First-principles data

Compound; Symmetry; System; Theory; Remark; Result; experiment
HfSi3C4; Amm2; Amm2 order; r²SCAN+rVV10; -; "threshold energy for strong absorption (10 per micrometer) 2.973 eV; R at 589 nm 28.91 %; refractive index at a wavelength of 589 nm 3.325; imaginary part of the refractive index at 589 nm 0.032; refractive index at a wavelength of 193 nm 2.777; imaginary part of the refractive index at 193 nm 2.014"; -
Ca3SeO6; R-3; -; LAK; -; CBM effective mass 0.64 m_0; -
SbGa3Se4Te2; Cm; -; DFT-r2SCAN; -; "min. Ga–1NN distance 2.377 Å; maximum distance from Ga to its first-shell neighbors 2.671 Å"; -
Ag9Cu; C2/m; -; DFT-r2SCAN; -; E_form 0.03 eV atom⁻¹; -
Si (silicon); Pm-3m; ε_biax = +0.75% in the (001) plane; DFT-PBEsol; doubtful: the k-mesh, or the interpolation on it, may be too coarse; "strain-induced change in total energy 1.937 meV/atom; average in-plane stress (tensile positive) 2.313 GPa"; -
RbNaNiO2; C2/m; -; PBE+U; -; calculated lowest unoccupied minus highest occupied band energy on the Brillouin-zone sampling grid (can exceed the band gap, 0 if smaller than 0.1 eV) 2.05 eV; -
La3Pd4Zn4; Immm; -; r²SCAN+D3(BJ)-ATM+SOC; doubtful: it includes the strain energy of another functional's geometry; E_form -0.71 eV atom⁻¹; -
Ca4ZnCu5In2; Amm2; -; DFT-r2SCAN; -; V/N 19.5 Å^3/atom; -
TiNiCu4Al2; Pmmm; -; DFT-r2SCAN; -; V/N 12.7 Å^3/atom; -
B4NP2Sb; Pm; -; DFT-r2SCAN; -; "crystal density 4.267 g/cm3; mean distance to the closest neighbouring atom 1.840 Å; a-axis lattice constant 5.557 Å; unit-cell edge length b 3.201 Å; lattice constant c 5.602 Å; cell angle beta (conventional cell) 109.8 deg"; -
Cr2WCo5; Cmmm; -; DFT-PBEsol; -; frequency of the lowest Γ-point optical mode (negative values denote imaginary frequencies) 138.1 cm⁻¹; -
CoCrS2Br2; -; isolated sheet, +2% uniaxial strain along the shortest lattice vector; DFT-PBEsol; -; magnetic moment 0.50 μB per atom; -
LuHI2; P6_3/mmc; ε = +1.6% along [11-20], all other strain components zero; r²SCAN+D3(BJ); -; "strain-induced change in total energy 1.513 meV/atom; axial stress under uniaxial loading (tensile positive) 1.359 GPa"; -
TaHf2Cr4Mo; Pmmm; -; DFT-r2SCAN; -; density of states within about 0.2 eV of the Fermi energy 1.067 states/eV per atom; -
Fe5Ga2Si; I4/mmm; -1.5% biaxial strain in the (001) plane; DFT-r2SCAN; -; magnetic moment 1.15 μB per atom; -
TiSi3O8; Cmmm; -; DD-PBE0; -; calculated E_g^dir 4.027 eV; -
PdTe (palladium monotelluride); F-43m; -; AM05; doubtful: it includes the strain energy of another functional's geometry; structural energy difference relative to the P63/mmc form 255.3 meV/atom; -
φ-AgIn2; I4/mcm; ε_[001] = +1.5%, uniaxial; HISS; -; calculated band gap 0.00 eV; unstrained AgIn2 (C16, I4/mcm): band gap 0 eV (a metal, no gap)
Li2MgSiS4; I-4; +2% biaxial strain in the (001) plane; PET-MAD-S 1.6 (machine-learned potential); -; "strain-induced change in total energy 1.906 meV/atom; average in-plane stress (tensile positive) 0.733 GPa"; -
W2C (ditungsten carbide); P-31m; ε_[0001] = -0.8%, uniaxial; TASK; -; calculated band gap 0.00 eV; unstrained W2C (hexagonal): band gap 0 eV (a metal, no gap)
Ti2GaN; P63/mmc; +0.75% uniaxial strain along [0001]; PBEsol+DMFT; -; "long-time d-shell moment in the paramagnet (maximum over sites) 0.070 μB; largest instantaneous d-electron local moment 1.549 μB; mass enhancement factor 1.176"; -
Sc3CoAg2; P4/mmm; -; PBEsol+DMFT; -; "long-time d-shell moment in the paramagnet (maximum over sites) 0.345 μB; largest instantaneous d-electron local moment 1.460 μB; mass enhancement factor 1.213"; -
Mn2Sn; P-62m; spin polarisation off; vdW-DF-cx; -; density of states within about 0.2 eV of the Fermi energy 1.709 states/eV per atom; -
ReSTe; F-43m; ε_biax = +1% in the (111) plane; revM06; -; calculated E_g^dir 2.280 eV; -
ScInSeTe2; R-3m; R-3m order with 0% unlike pairs; MACE-MPA-0 (machine-learned potential); doubtful: it includes the strain energy of another functional's geometry; E_form -0.83 eV atom⁻¹; -
GeSiO4; P1; -; MACE-MPA-0 (machine-learned potential); -; V/N 19.2 Å^3/atom; -
Hf3IrCu2Al3; P-62m; at 12 GPa; LAK; -; density of states within about 0.2 eV of the Fermi energy 0.533 states/eV per atom; -
Hf3ZrFe8; R3m; -; DFT-r2SCAN; -; "density of states within about 0.4 eV of the Fermi energy 0.488 states/eV per atom; spin polarization around the Fermi energy 0.48 %; maximum local spin moment 2.469 μB"; -
Al3NAs2; P-3m1; -; DFT-HSE06; -; density of states within about 0.2 eV of the Fermi energy 0.196 states/eV per atom; -
Pd6MnNiS8; P2/m; ε_[100] = +0.5%, uniaxial; DFT-r2SCAN; -; magnetic moment 0.25 μB per atom; -
Ti4AuAsP2; P-6m2; -; vdW-DF-cx; -; density of states within about 0.2 eV of the Fermi energy 0.831 states/eV per atom; -
CsRbH2; P4/mmm; ε_biax = -1.2% in the (110) plane; DFT-PBEsol; -; calculated E_g^dir 2.675 eV; -